DFT results

## BaPd4SnP2 (P4/mmm, no. 123), neutral Pd-site vacancy (V_Pd), supercell of 32 atoms
HSE03 results
N(E) within ~0.4 eV of EF: 0.464 states/eV per atom

## Ta3W3C2N4 (P3m1, no. 156), vanadium-on-W substitution (site 2 of 3), 16.7% V-doped
HSE06 results
N(E) within ~0.4 eV of EF: 0.139 states/eV per atom

## La2Y2Sn2O (I4/mmm, no. 139)
HSE06 results
N(E) within ~0.4 eV of EF: 0.681 states/eV per atom

## PtNiGe2 (P2_1/m, no. 11), Au-on-Pt substitution (Au_Pt), 25% Au-doped
HSE06 results
N(E) within ~0.4 eV of EF: 0.265 states/eV per atom

## PtPdNi2 (Cm, no. 8)
r²SCAN+rVV10 results
N(E) within ~0.4 eV of EF: 0.957 states/eV per atom
spin polarization ratio near the Fermi energy: -64.77 %
highest spin magnetic moment among all atomic sites: 1.036 μ_B

## Mn4BrClI10 (Imm2)
rev-vdW-DF2 results
N(E) within ~0.4 eV of EF: 0.628 states/eV per atom
spin polarization ratio near the Fermi energy: 71.74 %
highest spin magnetic moment among all atomic sites: 3.717 μ_B

## PdAl2 (Fm-3m)
HSE06 results
N(E) within ~0.4 eV of EF: 0.342 states/eV per atom

## Ta3Nb5Co8 (Cm, no. 8)
vdW-DF2 results
N(E) within ~0.4 eV of EF: 0.810 states/eV per atom

## TaNiSi (Pnma, no. 62), neutral Ni-on-Ta antisite (Ni_Ta), supercell of 24 atoms
r2SCAN results
N(E) within ~0.4 eV of EF: 0.518 states/eV per atom

## Y6Au5Sn (Cmmm, no. 65), neutral Y-site vacancy (V_Y) (next to 7 Au, 1 Sn and 6 Y), supercell of 36 atoms
rev-vdW-DF2 results
N(E) within ~0.4 eV of EF: 0.632 states/eV per atom

## Pd3AgCu2 (P4/mmm, no. 123)
optB86b-vdW results
N(E) within ~0.4 eV of EF: 1.054 states/eV per atom

## TiAl3 (I4/mmm), Hg substituting for Al (site 1 of 5), 8.33% Hg
HSE06 results
N(E) within ~0.4 eV of EF: 0.332 states/eV per atom

## TiHf5Zr3 (P-62m)
PBEsol results
N(E) within ~0.4 eV of EF: 1.004 states/eV per atom
mixing energy relative to TiZr8 and TiHf8 in the P6/mmm structure: -14.61 meV atom⁻¹

## TaNb2W4Mo (Pmmm, no. 47), Zr-on-Nb substitution (Zr_Nb), on 1 of 8 sublattice sites
N12 results
N(E) within ~0.4 eV of EF: 0.602 states/eV per atom

## La4AgAuSi4 (Cm, no. 8)
HSE06 results
N(E) within ~0.4 eV of EF: 0.498 states/eV per atom

## Hf8Al2C3N3 (P-3m1), neutral N vacancy (site 1 of 2), 48-atom cell
MGGAC results
N(E) within ~0.4 eV of EF: 0.283 states/eV per atom